Calculated properties

compound  space group  case  theory  remark  a_iso(¹⁷O) [MHz]  b(¹⁷O) in A∥ = a + 2b [MHz]
alpha-quartz SiO2  P3_221  fluorine-carbon pair (F_i–C_O), charge 0, spin 1/2, about C1 symmetry, nucleus: O with 2 Si at 1.61 Å, 2.86 Å from the atom with the most spin  r2SCAN on HSE06 geometries  in a test radical the isotropic part was over 25% off the all-electron value  -3.96  -3.67